SiO2(101) surface in the α-cristobalite phase with a silanol number of 4.9 OH/nm² (single silanols), etch step (*O)2SiF2 + HCl(g) + NH3(g) → (*O)SiClF2 + *OH + NH3(g) (HCl breaking the Si-O back bond, with NH3 as the proton's relay; once the site has reacted with 1 HF), lateral cell size: 1.63 nm² by HSE06-D3(BJ)//r2SCAN+rVV10 (remark: r2SCAN+rVV10 missed its lab check on barriers; a higher saddle may lie on the way; the saddle covers only a later part of the step; the saddle covers only part of the step) => energy barrier for the back reaction from the adsorbed product complex 0.08 eV